Calculated properties

r2SCAN predicts that Pd4Au3Sb2 in C2/m has a mean Bader charge (Pd) of -0.15 e, a mean Bader charge (Au) of -0.21 e and a mean Bader charge (Sb) of 0.61 e.
r2SCAN predicts that Cu6TaNbSe8 in F-43m has a mean Bader charge (Cu) of 0.35 e, a mean Bader charge (Ta) of 1.67 e, a mean Bader charge (Nb) of 1.55 e and a mean Bader charge (Se) of -0.67 e.
r2SCAN predicts that Hf2Pt2In intermetallic in P4/mbm has a mean Bader charge (Hf) of 1.83 e, a mean Bader charge (Pt) of -1.82 e and a mean Bader charge (In) of -0.01 e.
r2SCAN predicts that Cu2PdTe4 (copper palladium telluride) in Imma has a mean Bader charge (Cu) of 0.22 e, a mean Bader charge (Pd) of -0.11 e and a mean Bader charge (Te) of -0.08 e.
r²SCAN+rVV10 predicts that β-InSe in P63/mmc has a mean Bader charge (In) of 0.77 e and a mean Bader charge (Se) of -0.77 e.
r2SCAN gives TaBaSbO6 in P-31c a mean Bader charge (Ba) of 1.72 e, a mean Bader charge (Ta) of 3.01 e, a mean Bader charge (Sb) of 3.06 e and a mean Bader charge (O) of -1.30 e.
r2SCAN predicts that GdCo12B6 in R-3m has a mean Bader charge (Gd) of 1.72 e, a mean Bader charge (Co) of 0.05 e and a mean Bader charge (B) of -0.38 e.
r²SCAN+U predicts that Y2CrRuO7 (yttrium chromium ruthenium oxide) in Imma has a mean Bader charge (Y) of 2.26 e, a mean Bader charge (Cr) of 1.94 e, a mean Bader charge (Ru) of 2.13 e and a mean Bader charge (O) of -1.23 e.